KCuSnSe3 (C2/c): theory against experiment

Band gap
- calculated, HSE06: 0.90 eV
- calculated, r²SCAN+rVV10: 0.21 eV
- experiment: 1.04 eV